First-principles data

Within r²SCAN+rVV10, an isolated slab with 5 metal-atom layers built from bulk ferroelectric Pca21 ZrO₂ in the (111) orientation (polar axis c, with 4 × (O replaced by 2 F) on each face per 46 Å² cell) (remark: not checked against measurements) is found to have a mean bond length of F bound to 1 cation (at the polarization's positive face) of 1.89 Å, a mean Bader charge of F bound to 1 cation (at the polarization's positive face) of -0.65 e, a mean bond length of F bound to 2 cations (at the polarization's positive face) of 2.16 Å, a mean Bader charge of F bound to 2 cations (at the polarization's positive face) of -0.74 e, a mean bond length of F bound to 3 cations (at the polarization's positive face) of 2.24 Å and a mean Bader charge of F bound to 3 cations (at the polarization's positive face) of -0.79 e.
Within r²SCAN+rVV10, an isolated slab with 8 metal-atom layers built from bulk ferroelectric Pca21 HfO₂ in the (110) orientation (polar axis c, with 1 × (O replaced by 2 F) on each face per 36 Å² cell) (remark: not checked against measurements) is found to have a mean bond length of F bound to 1 cation (at the surface) of 1.91 Å, a mean Bader charge of F bound to 1 cation (at the surface) of -0.70 e, a mean bond length of F bound to 2 cations (at the surface) of 2.17 Å, a mean Bader charge of F bound to 2 cations (at the surface) of -0.77 e, a mean bond length of O bound to 3 cations (at the surface) of 2.09 Å and a mean Bader charge of O bound to 3 cations (at the surface) of -1.29 e.